MoPt$_2$Se$_4$STe (P1) was studied in MACE-MPA-0 (machine-learned potential) (remark: doubtful: it includes the strain energy of another functional's geometry), where its energy of mixing ΔE$_{mix}$ (reference states: MoPt$_2$Se$_5$Te and MoPt$_2$S$_5$Te, both in space group Cm) equals -6.279 meV/atom. Within rev-vdW-DF2, MoPt$_2$SeS$_4$Te (P1) is found to have an energy of mixing ΔE$_{mix}$ (reference states: MoPt$_2$Se$_5$Te and MoPt$_2$S$_5$Te, both in space group Cm) of -4.423 meV/atom.